Calculations on PtTeCl2 [P-1] with SCAN+rVV10 yield a calculated energy gap of 1.12 eV. Calculations on ordered Sc2Te0.5Se0.5 [Cmcm] with DFT-HSE06 yield a calculated energy gap of 0.00 eV. With GW (G0W0@r²SCAN), we obtain for Ba4Sr3MgSi4 [Pm] a calculated energy gap of 0.49 eV. Calculations on Mg6Si2N [Fm-3m] with DFT-HSE06 yield a calculated energy gap of 0.00 eV.